Task: estimate the r2SCAN+rVV10 result for HfZrSeO5 (space group Pm).
Answer: theoretical Eg (direct) 1.356 eV

Task: estimate the sX-LDA result for C10H8Br2F2Sb2Pt (space group P-1).
Answer: theoretical Eg (direct) 0.802 eV

Q: What does MACE-MPA-0 (machine-learned potential) give for CuInNiSn2 (space group P3m1)?
A: The C44 is 5.87 GPa, the ν_VRH is 0.464, the longitudinal sound velocity vl (polycrystalline) is 3.064 km/s, the transverse acoustic velocity vT in polycrystalline form is 0.795 km/s and the Debye temperature from elastic constants is 99.78 K.

Q: What does DFT (r2SCAN) give for ordered Ag2GeS2Te0.5Se0.5 (space group Cm)?
A: The shortest Ag–X distance (X in the first shell) is 2.516 Å and the maximum distance from Ag to its first-shell neighbors is 2.807 Å.

Q: What does DFT (LDA) give for CrCu3 (space group Pmmn) (remark: not the ground state)?
A: The magnetic moment per atom is 0.84 Bohr magnetons per atom.

Q: What does HSEsol give for BiVCl6 (space group R-3) (-2% uniaxial strain parallel to [0001])?
A: The theoretical energy band gap is 2.43 eV.

Q: What does DFT-PBEsol give for YAlCO (space group R-3m)?
A: The softest optical mode frequency at q = 0 (negative if unstable) is 105.7 cm-1.

Q: What does DD-r2SCANH give for Te2SeSO8 (space group Cm) (uniaxially strained by -2.4% along [100], zero transverse strain)?
A: The theoretical Eg (direct) is 5.295 eV.